DFT results

ZrW2O8 (C2/m) / PBEsol / imaginary part of the refractive index at 193 nm 1.129 / direction-averaged n(0) 1.989